With r2SCAN+rVV10//rev-vdW-DF2, we obtain for H loss from adsorbed NH3 to give NH2* and H* on Ir(111) after preadsorption of 1.2 C5H5 per nm² (1.61 nm² cell) (remark: the same calculation in rev-vdW-DF2 missed its lab check on clean surfaces' barriers) an activation energy from the adsorbed reactant of 1.32 eV and a reverse activation energy relative to the separately adsorbed products of 1.12 eV.
Calculations on the reaction Ru(cymene)(chd)* → Ru(cyclo[C(C(CH3)2)CHCHC(CH3)CHCH])(chd)* + H* on Ru(0001) precovered with 5.7 CO per nm² (1.59 nm² cell, chd: 1,3-cyclohexadiene, cymene: p-cymene) with RPBE//rev-vdW-DF2 (remark: the reactant is unbound in this method, so this means little) yield an activation energy from the adsorbed reactant of 0.99 eV.
Calculations on the reaction Al(CH3)3* → Al(CH3)2* + CH3* on Rh(111) precovered with 1.3 hfac per nm² (1.57 nm² cell, hfac: hexafluoroacetylacetonate) with RPBE//rev-vdW-DF2 (remark: an adsorbed state may be short-lived) yield an activation energy from the adsorbed reactant of 0.10 eV.
With rev-vdW-DF2, we obtain for the elementary step Mo(cyclo[CCHCHCHCHCH])(ads) → Mo(ads) + cyclo[CCHCHCHCHCH](ads) on Mo(321) at an C precoverage of 7.2 nm⁻² (1.11 nm² cell) (remark: this method missed its lab check on clean surfaces' barriers; the surface itself rearranges; the layer rearranges into a higher form than its reference, and a lower one may exist; the barrier may be far too high, as the path may not begin at the reactant's lowest pose) an activation energy from the adsorbed reactant of 1.80 eV.